Al3InGa2P2Sb4 [C2] by r2SCAN → average volume per atom 26.9 A^3/atom
V2CP MAX phase, Cr atom occupying a vanadium lattice site, 6.25% Cr by PBEsol → DOS within ~0.4 eV of EF 0.499 states/eV per atom, spin polarisation in the vicinity of the Fermi level 2.76 %, net magnetic moment of the simulation cell (spin only) 0.533 μB, largest local magnetic moment (spin contribution) 0.414 μB